Simulation summary

When Zr-doped Σ13 (510)[001] symmetric tilt grain boundary in fcc Cu (replacing Cu at the most open boundary site, coverage of one solute atom per 0.98 nm²) is calculated with DFT-r2SCAN (remark: this method missed its lab check), the dopant or impurity segregation energy, bulk Cu substitutional site as zero (negative if trapped) is -1.86 eV.